* Na₂ZnSnO₄ [P2/m]: r2SCAN (remark: without LO-TO splitting) highest optical phonon frequency at Γ 576 1/cm
* K₂Na(BF₄)₃ [P2₁2₁2₁]: r²SCAN+rVV10 (remark: without LO-TO splitting) highest optical phonon frequency at Γ 1151 1/cm
* KAuSe [Pmma]: r²SCAN+rVV10 (remark: without LO-TO splitting) highest optical phonon frequency at Γ 243 1/cm
* Li₂Si₇O₁₅ [Aem2]: r²SCAN+rVV10 (remark: without LO-TO splitting) highest optical phonon frequency at Γ 1259 1/cm
* MoTe₂O₇ [P2₁/c]: r2SCAN (remark: without LO-TO splitting) highest optical phonon frequency at Γ 943 1/cm
* Na2CuP [Cmcm]: r2SCAN (remark: without LO-TO splitting) highest optical phonon frequency at Γ 374 1/cm
* KLaF₄ (potassium lanthanum fluoride) [P4/mmm]: r2SCAN (remark: without LO-TO splitting) highest optical phonon frequency at Γ 370 1/cm
* KPdTlAs2 [Cmcm]: r²SCAN+rVV10 (remark: without LO-TO splitting) highest optical phonon frequency at Γ 276 1/cm